Sr$_7$CaAs$_4$ [No. 160] was studied in HSE06 hybrid DFT, where its DOS within ~0.4 eV of E$_F$ equals 0.424 states/eV per atom.